{"formula": "MoAs", "sg": "P-6m2", "xc": "LDA", "V/N [A^3/atom]": 15.5}
{"formula": "ZrTiGe2O8", "sg": "Immm", "case": "at 2.5 GPa", "xc": "HSE", "V/N [A^3/atom]": 10.3}